Computed values

NbO [R-3m]
functional: LDA+SOC
electronic DOS in a window of about ±0.2 eV centered on the Fermi energy: 0.445 states/eV per atom
Fermi velocity averaged over the Fermi surface: 7.539 10⁵ m/s

Cd2Au3Si [R-3m]
functional: DFT (LDA)
electronic DOS in a window of about ±0.2 eV centered on the Fermi energy: 0.383 states/eV per atom

TaNiSi [F-43m], P = 10 GPa
functional: DFT-HSE06
electronic DOS in a window of about ±0.2 eV centered on the Fermi energy: 0.499 states/eV per atom
Fermi velocity averaged over the Fermi surface: 5.217 10⁵ m/s

HfVCS [P-6m2], on the lattice of HfNbCS
functional: vdW-DF2
electronic DOS in a window of about ±0.2 eV centered on the Fermi energy: 0.605 states/eV per atom

Cu3SbS4 [P-43m], -2.4% uniaxial strain along [111]
functional: DFT-r2SCAN
electronic DOS in a window of about ±0.2 eV centered on the Fermi energy: 0.227 states/eV per atom
strain energy per atom: 3.281 meV/atom
stress along the uniaxial loading direction (positive for tension): -2.219 GPa

Ca2YS3 [P-3m1], [0001] axis strained uniaxially by +1.5%
functional: DFT (LDA)
electronic DOS in a window of about ±0.2 eV centered on the Fermi energy: 0.204 states/eV per atom
strain energy per atom: 1.483 meV/atom
stress along the uniaxial loading direction (positive for tension): 1.528 GPa

Mg7Sn [P-6m2]
functional: SCAN
remark: doubtful: the k-mesh, or the interpolation on it, may be too coarse
electronic DOS in a window of about ±0.2 eV centered on the Fermi energy: 0.452 states/eV per atom

SnGe [P63mc], +1% [0001] uniaxial strain, lateral dimensions fixed
functional: DFT-r2SCAN
electronic DOS in a window of about ±0.2 eV centered on the Fermi energy: 0.017 states/eV per atom
strain energy per atom: 0.894 meV/atom
stress along the uniaxial loading direction (positive for tension): 1.233 GPa

TiPtTe4 [P-3m1]
functional: HSE06+D3(BJ)
electronic DOS in a window of about ±0.2 eV centered on the Fermi energy: 0.279 states/eV per atom

HfMoSi2C4 [P3m1], biaxial ε∥ = +1%, (0001) plane
functional: SOGGA11
remark: doubtful: the average over energy may be far from the value at the Fermi level itself, and can even change the other way
electronic DOS in a window of about ±0.2 eV centered on the Fermi energy: 0.321 states/eV per atom

Rh2Ni2Mg3In [Fmmm], biaxial ε∥ = +3%, (100) plane
functional: HSE03
electronic DOS in a window of about ±0.2 eV centered on the Fermi energy: 0.209 states/eV per atom
strain energy per atom: 16.10 meV/atom
average of the two in-plane principal stresses (tension taken as positive): 5.794 GPa

ScRh3 [P63/mmc]
functional: DFT-r2SCAN
electronic DOS in a window of about ±0.2 eV centered on the Fermi energy: 0.699 states/eV per atom

SrPtGa3 [I4mm], P = 5 GPa
functional: r²SCAN+rVV10
electronic DOS in a window of about ±0.2 eV centered on the Fermi energy: 0.359 states/eV per atom

Ti3Zr3Au2 [R32]
functional: r²SCAN+rVV10
electronic DOS in a window of about ±0.2 eV centered on the Fermi energy: 0.881 states/eV per atom

Pt3Se4Te2 [P3m1], +1.6% [11-20] uniaxial strain, lateral dimensions fixed
functional: OFR2
electronic DOS in a window of about ±0.2 eV centered on the Fermi energy: 0.320 states/eV per atom

NbVSi [P4/nmm]
functional: HSE12
electronic DOS in a window of about ±0.2 eV centered on the Fermi energy: 0.328 states/eV per atom

PtAg5 [P-6m2]
functional: LDA+SOC
electronic DOS in a window of about ±0.2 eV centered on the Fermi energy: 0.349 states/eV per atom

TiNiCuAl [P63mc]
functional: DFT-PBEsol
electronic DOS in a window of about ±0.2 eV centered on the Fermi energy: 0.589 states/eV per atom
GH: 76.21 GPa
E_Hill: 196.9 GPa
elastic stiffness c11: 277.9 GPa
elastic stiffness c12: 111.0 GPa
elastic stiffness c13: 85.67 GPa

AgMg3Zn2 [Amm2]
functional: DFT-r2SCAN
electronic DOS in a window of about ±0.2 eV centered on the Fermi energy: 0.231 states/eV per atom

PtTe5 [Cmmm], P = 1.5 GPa
functional: optB88-vdW
electronic DOS in a window of about ±0.2 eV centered on the Fermi energy: 0.353 states/eV per atom

SnSi4Ge2C [Pm]
functional: r²SCAN+SOC
electronic DOS in a window of about ±0.2 eV centered on the Fermi energy: 0.101 states/eV per atom

MgTa2Sn [P4/mmm], with the lattice vectors of MgZr2Sn
functional: DFT-HSE06
electronic DOS in a window of about ±0.2 eV centered on the Fermi energy: 0.429 states/eV per atom
Fermi velocity averaged over the Fermi surface: 4.820 10⁵ m/s

TaW2Mo5 [I4/mmm]
functional: v2-sregTM
electronic DOS in a window of about ±0.2 eV centered on the Fermi energy: 0.527 states/eV per atom

Nb2WCN2 [Amm2], [010]–[001] shear strain: +1.5%
functional: SOGGA
electronic DOS in a window of about ±0.2 eV centered on the Fermi energy: 0.180 states/eV per atom
strain energy per atom: 1.464 meV/atom
shear stress σs: 3.017 GPa